DFT results

Formula, Space group, Case, Functional, Remark, Energy of the highest saddle above the substitutional guest [eV]
Ta, P42/mnm, Li hopping between interstitial positions, PBEsol on r2SCAN geometries, the same calculation in r2SCAN missed its lab check, 2.29